Calculated properties

Pb2SnSTeSe (C2)
functional: AM05
remark: doubtful: the cell and its end members may not have kept one structure
Pb2SnSSe2–Pb2SnSTe2 mixing energy (Imm2 endmembers as reference): 14.32 meV/atom